Simulation summary

* Mg5ZnN4 in No. 59, at 600 kelvin: r²SCAN κ_L 3.6 W/m-K, κ_lat without phonon-isotope scattering 3.7 W/m-K, lattice thermal conductivity at a grain size of 100 nm 2.9 W/m-K, lattice thermal diffusivity (D_lat) 1.1 mm²/s, volumetric heat capacity at constant volume 3.17 MJ/(m³ K), specific-heat-weighted anharmonic phonon linewidth in percent of frequency 5.3